Calculated properties

YIn4N5 (I4/m), +0.75% biaxial strain in the (001) plane by GGA-PBEsol -> hole mass (harmonic mean over directions) 0.547 m_e, energy relative to the unstrained cell 1.311 meV/atom, mean in-plane stress, positive in tension 2.285 GPa